First-principles data

crystal & symmetry & method & remark & mixing energy relative to MgSe and MgO in the P63mc structure [meV per atom] \\
\hline
Mg$_3$SeO$_2$ & Cmc2$_1$ & BLYP & doubtful: the cell and its end members may not have kept one structure & 59.82 \\